Simulation summary

PBEsol predicts that Ir4Cd (R-3m, #166) (+1.5% equibiaxial strain in (0001)) has a density of states within about 0.2 eV of the Fermi level of 0.923 states/eV per atom, an energy relative to the unstrained cell of 12.47 meV/atom and a mean in-plane stress, positive in tension of 8.714 GPa.
LAK gives Tl2CO (P3m1, #156) (lattice fixed to that of In2CO) a density of states within about 0.2 eV of the Fermi level of 0.172 states/eV per atom and a mean Fermi velocity of 5.493 10⁵ m/s.